Simulation summary

According to r²SCAN, the Σ7 (321)[-111] symmetric tilt grain boundary in rock-salt MgO (remark: from thin grains and few k-points, so it can be tenths of an eV off; the two grains' band edges are offset, which narrows the gap) has a highest occupied level relative to the bulk VBM of 0.59 eV and a lowest empty level relative to the bottom of the bulk conduction band of -1.30 eV.
At the PBEsol level, the Σ19 (331)[1-10] symmetric tilt grain boundary in diamond-cubic Si (remark: from thin grains and few k-points, so it can be tenths of an eV off) shows a highest occupied level relative to the bulk VBM of -0.04 eV and a lowest empty level relative to the bottom of the bulk conduction band of 0.01 eV.
At the PBEsol level, the Σ13 (510)[001] symmetric tilt grain boundary in diamond-cubic C (remark: from thin grains and few k-points, so it can be tenths of an eV off; a lower structure may exist) shows a highest occupied level relative to the bulk VBM of -0.47 eV and a lowest empty level relative to the bottom of the bulk conduction band of -0.81 eV.